Calculated properties

At the r2SCAN level, C54 TiSi2 (Fddd) (at 6 GPa) shows a density of states within about 0.2 eV of the Fermi level of 0.333 states/eV per atom, a Drude plasma energy (mean over directions) of 5.434 eV and a resistivity times mean free path, ρλ (mean over directions) of 11.91 10⁻¹⁶ Ω m². Experiment gives TiSi2 (Fddd) at ambient pressure a plasma energy of 4.2 eV (optical).